First-principles data

## dissociative electron attachment to gas-phase Ni(C2H4) giving Ni⁻ + C2H4
B2GP-PLYP-D3(BJ)//ωB97X-D3(BJ) results
remark: not checked against measurements
0 K thermochemical threshold energy: 0.98 eV

## gas-phase ion-pair formation e⁻ + IrCp(CO)(NMe3) → IrCp(NMe3)⁻ (rearranged) + CO⁺ + e⁻
B2GP-PLYP-D3(BJ)//ωB97X-D3(BJ) results
remark: not checked against measurements
0 K thermochemical threshold energy: 16.87 eV